First-principles data

HSE06 run on wurtzite Al0.83Sc0.17N doped with 8.33% In on the cation sites, relaxed lattice parameters and positions (zero stress), one Al36Sc8In4N48 SQS, no configurational averaging (remark: not checked against measurements) finished: a-axis length = 3.214 Å, cell length c = 5.067 Å
HSE06 run on Sc,P-codoped polar orthorhombic Hf0.5Zr0.5O2 (Pca2₁) with 3.12% Sc and 3.12% P on the cation sites, relaxed lattice parameters and positions (zero stress), one Hf15Zr15ScPO64 SQS, no configurational averaging (remark: not checked against measurements) finished: a-axis length = 5.267 Å, unit-cell parameter b = 5.045 Å, cell length c = 5.080 Å
PBEsol run on wurtzite AlN with 16.7% Zn and 16.7% Ti on the cation sublattice, (0001) epitaxial film, +2% biaxial strain, alloy modeled by one Al32Zn8Ti8N48 SQS (remark: not checked against measurements) finished: a-axis length = 3.232 Å, cell length c = 4.934 Å
RPBE run on Heusler AgAuZn2 finished: unit cell dimension a = 6.4413 Å [experiment: a = 6.296 Å (L2_1 Cu2MnAl type, slow cooled to room temperature)]
r2SCAN+rVV10 run on planar-constrained hexagonal h-GaN with 8.33% of the cations replaced by Sc, relaxed lattice parameters and positions (zero stress), one Ga44Sc4N48 SQS, no configurational averaging finished: a-axis length = 3.339 Å, cell length c = 4.655 Å
PBEsol run on polar orthorhombic (Pca21) Hf0.5Zr0.5O2 with Bi on 18.8% of the cation sites and compensating vacancies on 4.69% of the O sites, stress-free, one quasi-random Hf13Zr13Bi6O61 cell (remark: not checked against measurements) finished: a-axis length = 5.297 Å, unit-cell parameter b = 5.121 Å, cell length c = 5.149 Å
PBEsol run on perovskite SrTiO3 with 3 Ba for Sr in 4 formula units, lowest arrangement found, (111) film at -2% biaxial strain, space group Pm, pseudocubic axes a ≤ b ≤ c (remark: not checked against measurements; for one orientation of the dopants) finished: unit-cell dimension a = 3.926 Å, b lattice parameter = 3.928 Å, unit-cell dimension c = 3.928 Å, volume per f.u. = 60.53 Å^3, average cation–anion–cation bond angle between linked octahedra = 174.4 degrees, maximum lattice angle deviation from 90° = 1.2 degrees
PBEsol run on 6.25% Ce-substituted polar orthorhombic ZrO2 (Pca21) with layer-by-layer dopant filling of adjacent cation planes normal to b, Zr30Ce2O64 supercell, zero stress finished: a-axis length = 5.274 Å, unit-cell parameter b = 5.077 Å, cell length c = 5.096 Å
PBEsol run on 1T-rhodium ditelluride (P-3m1) (remark: without dispersion, so weakly bound layers or chains may lie too far apart) finished: unit cell dimension a = 3.911 Å, cell length c = 5.297 Å [experiment: a = 3.92, c = 5.41 Å (CdI2 type, high-temperature)]
LDA run on wurtzite ZnO with 4.17% Li and 4.17% In on the cation sublattice, relaxed lattice parameters and positions (zero stress), one Zn44Li2In2O48 SQS, no configurational averaging (remark: not checked against measurements) finished: a-axis length = 3.198 Å, cell length c = 5.154 Å
LDA run on Sn-doped wurtzite Zn0.67Mg0.33O with Sn on 2.08% of cation sites and charge-compensating vacancies on 2.08% of cation sites, relaxed lattice parameters and positions (zero stress), one Zn30Mg16SnO48 SQS, no configurational averaging (remark: not checked against measurements) finished: a-axis length = 3.230 Å, cell length c = 5.051 Å
r2SCAN+rVV10 run on wurtzite GaN with 8.33% Mg and 4.17% Ta on the cation sublattice, relaxed lattice parameters and positions (zero stress), one Ga42Mg4Ta2N48 SQS, no configurational averaging (remark: not checked against measurements) finished: a-axis length = 3.203 Å, cell length c = 5.191 Å
LDA run on wurtzite AlN with 8.33% Zn and 8.33% Si on the cation sublattice, (0001) epitaxial film, +3% biaxial strain, alloy modeled by one Al40Zn4Si4N48 SQS (remark: not checked against measurements) finished: a-axis length = 3.177 Å, cell length c = 4.858 Å
HSE06 run on wurtzite Al0.83Sc0.17N doped with 8.33% Ga on the cation sites, relaxed lattice parameters and positions (zero stress), one Al36Sc8Ga4N48 SQS, no configurational averaging (remark: not checked against measurements) finished: a-axis length = 3.186 Å, cell length c = 5.020 Å
LDA run on wurtzite GaN doped with 8.33% La on the cation sites, (0001) epitaxial film, 0% biaxial strain, alloy modeled by one Ga44La4N48 SQS (remark: not checked against measurements) finished: a-axis length = 3.222 Å, cell length c = 5.208 Å
r2SCAN+rVV10 run on zinc blende Ga0.75Sc0.25N with compensating vacancies on 4.17% of the cation sites and compensating vacancies on 4.17% of the N sites, stress-free, one quasi-random Ga34Sc12N46 cell finished: a-axis length = 4.596 Å